Simulation summary

Compound	Symmetry	System	Method	Calculated band gap [eV]
InIr2O6	P21/m	-	HSE06	0.6
K2NaCr3H12	Pmna	-	r2SCAN	2.0
MgAl2Se4	R-3m	start: r²SCAN	GW (G0W0 from r2SCAN)	2.8
CrGe2	P6222	no spin	r2SCAN	0.4
LiCu2BP2O8(OH)2	C2/c	-	HSE06	4.2
Ba3P2F4	C2221	-	HSE06	1.1
Cr2TiN2	C2/m	-	r2SCAN	0.0
ScAl(BO3)2	R-3	-	HSE06	6.4
W2Te3	C2/m	-	r2SCAN+rVV10	0.0
K3(TeO3)I	P3	-	r2SCAN	4.4
MgAl2SbAsSe4	P3m1	-	r2SCAN+rVV10	1.5
Mn2GeTe4	P-4m2	-	HSE06	0.7
AgBiTeSe	Pnma	-	HSE06	1.2
LaAsSe	Pnma	-	HSE06	0.0
Cr2Se2IBr	Pm	-	r2SCAN+rVV10	1.0
NbSeF2	P4/nmm	-	r2SCAN+rVV10	0.5